Computed values

Calculations on a HfTa₂NbC₄(11-20) slab (space group No. 160) (6.3 Å slab) with DFT-PBEsol yield a specific surface energy of 3.65 J/m^2.

Calculations on the (001) surface of InSn (space group Pmmn) (13.4 Å film) with r2SCAN+SOC yield a specific surface energy of 0.30 J/m^2.